Calculated properties

HISS run on an O dangling bond (backed by one Si) near the interface of SiO2 on Si(001), 4.0 Å into the amorphous SiO2 from interface 1, Fermi level at the VBM of Si, against H2 molecules (remark: one site in one model; not checked against measurements) finished: defect formation energy at charge -1, measured from the H-passivated configuration of the site = 2.67 eV